First-principles data

compound  symmetry  system  theory  remark  substitutional energy [eV]
YPt2Ge  Pnma  In substituting for Ge, 1 in 8  r²SCAN-L  doubtful: it includes the strain energy of another functional's geometry  0.5
Ra2CdBi2  C2/c  lithium incorporated on the cadmium sublattice (Li_{Cd}), substitution level 1/6  HSE06 hybrid DFT  doubtful: it includes the strain energy of another functional's geometry  -0.1
InGa5As6  P-4m2  silicon incorporated on the gallium sublattice (Si_{Ga}) (site 3 of 3), substitution level 1/20  r²SCAN+D3(BJ)-ATM  doubtful: it includes the strain energy of another functional's geometry  1.6
SnGe8Si3  P1  gallium incorporated on the germanium sublattice (Ga_{Ge}) (site 6 of 8), substitution level 1/16  HSE06 hybrid DFT  doubtful: it includes the strain energy of another functional's geometry  0.4
corundum-type In2O3  R-3c  sodium incorporated on the indium sublattice (Na_{In}), substitution level 1/16  SevenNet-l3i5+D3(BJ) (machine-learned potential)  -  3.1
Y2Pd4GaGe3  C222  bismuth incorporated on the germanium sublattice (Bi_{Ge}) (4-fold site), substitution level 1/9  BEEF-vdW  doubtful: it includes the strain energy of another functional's geometry  1.0
CaAl2Se4  Cccm  zinc incorporated on the aluminum sublattice (Zn_{Al}), substitution level 1/12  r2SCAN meta-GGA  -  2.2
YSc2In3N6  Pmmm  sulfur incorporated on the nitrogen sublattice (S_{N}) (next to 4 In and 2 Sc), substitution level 1/24  r2SCAN meta-GGA  -  0.6